* IrPdPtAgO6 in R3: HISS+SOC E_mix (ref. IrPt2AgO6 and IrPd2AgO6, both R3) 27.01 meV/atom